Calculated properties

1. monoclinic Al2 Bi2 Ca1 Mn4 O16 Pb1 (Pm): r2SCAN+U+rVV10 volume 12 Å³ per atom